O-site F dopant in a-Ga₂O₃, O site, pre-defect bonds to Ga of 1.83/1.93/1.95 Å, EF = EC, vs. ½F₂ and ½O₂ / r2SCAN (remark: a learned potential made the glass; not checked against measurements; one site in one model) / defect formation energy E^f[X^q] for q = +1: -0.06 eV / defect formation energy E^f[X^q] for q = -1: 1.15 eV
Se interstitial defect inside an unsupported 2H-WSe₂ monolayer with 2% in-plane biaxial tensile strain / r2SCAN+rVV10 (remark: the same atoms are lower as another defect; not checked against measurements) / neutral-state formation energy with the Se chemical potential set to elemental solid Se: 4.96 eV / formation energy at q = 0 under tungsten-rich conditions: 5.76 eV / formation energy at q = 0 under selenium-rich conditions: 4.96 eV
o-hafnia in Pca2₁, Ta_Hf / r2SCAN with HSE06 band edges (remark: spin-orbit coupling matters here, and is left out; less sure for a partly filled d or f shell; the host's gap may be too narrow; this method missed its lab check) / charge-state transition level (0/+) referenced to the VBM: 4.61 eV / charge-state transition level (0/+) under the CBM: 1.47 eV / charge-state transition level (−/0) referenced to the VBM: 4.95 eV / charge-state transition level (−/0) under the CBM: 1.14 eV / charge-state transition level (3−/−) referenced to the VBM: 5.21 eV / charge-state transition level (3−/−) under the CBM: 0.87 eV
a 3-atom Cu cluster on bare monoclinic ZrO2(-111), lowest heaped or upright form / r2SCAN+rVV10 / minimum Cu-Cu interatomic distance in the cluster: 2.26 angstrom / min. distance to a surface oxygen atom: 1.87 angstrom / Q_Bader of the cluster: 0.14 e / Hirshfeld-partitioned net spin moment on the supported cluster: 0.6 μ_B / metal–support adhesion energy of the whole cluster, with the free cluster held in its adsorbed shape (positive if bound): 3.16 eV
gaseous SeCl(OEt), name: chloro(ethoxo)selenium / r2SCAN-D4//ωB97X-D3(BJ) (remark: not checked against measurements) / vertical ionization potential: 8.66 eV / adiabatic ionization energy: 8.36 eV / vertical electron affinity: 0.22 eV / AEA: 1.81 eV / negative-ion vertical detachment energy: 3.19 eV
S at the Σ9 (221)[1-10] symmetric tilt grain boundary in fcc Rh, 1.15 solute atoms per nm² / PBEsol (remark: the same calculation in r2SCAN missed its lab check) / segregation energy at the most stable site, relative to the most stable site in bulk Rh (negative = bound): -1.69 eV
one Al atom on free-standing monolayer 1H-MoS2 with Re in place of one Mo / RPBE on r2SCAN+rVV10 geometries (remark: not checked against measurements) / through-plane migration barrier across the sheet from the landing site: 2.96 eV
product complex of the gas-phase ligand exchange Rh(C2H4)2Cp + AlH3 → RhH(C2H4)2 + AlH2Cp, spin singlet / PBE0-D3(BJ)//ωB97X-D3(BJ) (remark: not checked against measurements) / enthalpy relative to the separated reactants at 298 K: -83.4 kJ/mol
isolated neutral Cr–Bi diatomic system, lowest-lying state found, central collision (b = 0), energy in the centre-of-mass frame / scalar-relativistic MP2 (remark: not checked against measurements; lacks spin-orbit coupling, which matters here; less sure, as one determinant describes the pair poorly) / r_min(E = 100 eV): 1.171 angstrom
amorphous oxide with a metal composition of In:Ga:Zn = 1:1:4, O atom (bonded to 4 Zn; 3.95 Å from the defect) at an O vacancy (charge +2; the missing O was bonded to 1 In and 3 Zn; nearest metals In at 2.0 Å, Zn at 2.4 Å, Zn at 2.4 Å, Zn at 2.5 Å and Zn at 3.1 Å) / HSE06 on r2SCAN geometries (remark: such values missed their lab check; a learned potential made the glass) / oxygen-17 quadrupolar coupling C_Q: -2.06 MHz
amorphous In-Ga-Zn oxide (In:Ga:Zn = 2:3:1), In atom (bonded to 5 O at 2.04 to 2.30 Å), defect-free, quenched sample 2 / r2SCAN with semicore states (remark: such values missed their lab check, which had only other elements; a learned potential made the glass) / ¹¹⁵In quadrupole coupling C_Q (eQV_zz/h): -261 MHz
borosilicate glass (BSG) with 4 B atoms per 15 Si atoms (Si₃₀B₈O₇₂ cell), one Ar atom / rev-vdW-DF2 on r2SCAN+rVV10 geometries (remark: not checked against measurements; the glass is a bond-switching model) / solution energy E_sol at the lowest-energy site (gas-phase reference, negative = bound, median over 5 simulation cells): -0.25 eV